DFT results

| Crystal | Case | Method | Remark | Result |
|---|---|---|---|---|
| diamond cubic Si | W at an interstitial site (Wᵢ), M_tot = 1 μ_B at q = +1, M_tot = 0 μ_B at q = 0 | HSE06 hybrid DFT | - | generalized coordinate change ΔQ, charge states +1/0 1.10 amu^½ Å; largest single-atom relaxation between charge states +1 and 0 0.07 Å |
| gaseous OsO2⁺ | doublet, cation of: osmium dioxide | ωB97X-D3(BJ) | - | ZPE correction 0.150 eV |
| amorphous In-Ga oxide (In:Ga = 1:5) | Ga atom (bonded to 4 O; 3.41 Å from the defect) at an O vacancy (charge 0; the missing O was bonded to 3 Ga; nearest metals Ga at 1.5 Å, Ga at 1.6 Å, Ga at 2.3 Å, In at 3.1 Å and Ga at 3.4 Å) | r2SCAN meta-GGA | such values missed their lab check; a learned potential made the glass | nuclear quadrupole coupling constant C_Q of ⁷¹Ga 13.2 MHz; asymmetry parameter η of the electric field gradient tensor 0.73 |
| butanal adsorbed on bare Co(0001) | molecular adsorption, coverage 1.19 nm⁻² | vdW-DF2 | - | shortest adsorbate–surface C–Co distance 2.05 Å |